Calculated properties

r²SCAN + Landauer transport run on Ti at the Σ3(110) twist GB in bcc Mo, substituting for Mo, 4.75 solute atoms per nm² (remark: this method missed its lab check on pure metals' clean boundaries; the solute hardly binds there; the solute's site lies off the boundary plane; the solute changed the boundary's structure; may not be converged) finished: excess specific resistance relative to the clean boundary = 0.253 fΩ m², specific resistance = 1.01 fΩ m², mean reflection coefficient for electrons = 54.0 %, Landauer conductance per unit area = 0.5325 ×10¹⁵ S/m²